KRu2As2 [I4/mmm] by r²SCAN -> density 6.02 g/cm³, cohesive energy 4.32 eV/atom, states at Fermi level 0.49 per eV per atom
orthorhombic Be2PCl [Pna21] by r²SCAN+rVV10 -> density 2.19 g/cm³, cohesive energy 3.85 eV/atom
YbMgGe [P-62m] by r²SCAN -> density 6.76 g/cm³, cohesive energy 3.21 eV/atom, states at Fermi level 0.10 per eV per atom
orthorhombic VO(OH) [Pna21] by r²SCAN+rVV10 -> density 4.30 g/cm³, energy above competing phases 8 meV/atom, cohesive energy 5.35 eV/atom, states at Fermi level 0.03 per eV per atom [observed: VO(OH) (montroseite, Pnma): density = 4 g/cm³]
trigonal SrZn2P2 [P-3m1] by LAK -> density 4.40 g/cm³, energy above competing phases -104 meV/atom
Li3SbO4 [P2/c] by r²SCAN+rVV10 -> density 4.61 g/cm³, energy above competing phases -47 meV/atom, cohesive energy 4.45 eV/atom
monoclinic Tl2Hg3S4 [C2] by optB88-vdW -> density 7.75 g/cm³
tetragonal Li5AlO4 [P-4m2] by r²SCAN -> density 2.26 g/cm³, energy above competing phases 44 meV/atom, cohesive energy 4.64 eV/atom [observed: Li5AlO4 (phase not stated): density = 2.22 g/cm³]
rhombohedral UWO6 [R-3] by r²SCAN -> density 7.24 g/cm³, cohesive energy 6.53 eV/atom
AcGe [Cmcm] by r²SCAN -> density 8.16 g/cm³, energy above competing phases 19 meV/atom, cohesive energy 4.52 eV/atom, states at Fermi level 0.51 per eV per atom
orthorhombic BaS3 [P21212] by r²SCAN+rVV10 -> density 3.66 g/cm³, energy above competing phases 59 meV/atom, cohesive energy 4.13 eV/atom [observed: BaS3 (P-421m): density = 3.94 g/cm³]
ZnAl2SnN4 [I-42m] by r²SCAN -> density 5.16 g/cm³, cohesive energy 4.71 eV/atom
LaMgAl2 [Cmmm] by r²SCAN -> density 3.65 g/cm³, energy above competing phases 43 meV/atom, cohesive energy 3.57 eV/atom, states at Fermi level 0.46 per eV per atom
monoclinic CuFeO(PO4) [C2/c] by r²SCAN+rVV10 -> density 4.40 g/cm³, cohesive energy 5.16 eV/atom
ThOs2Si2 [I4/mmm] by r²SCAN -> density 12.75 g/cm³, energy above competing phases -146 meV/atom, cohesive energy 7.13 eV/atom, states at Fermi level 0.49 per eV per atom
orthorhombic Ti2CrSi6 [C222] by r²SCAN -> density 4.43 g/cm³, energy above competing phases 62 meV/atom, cohesive energy 4.93 eV/atom, states at Fermi level 0.33 per eV per atom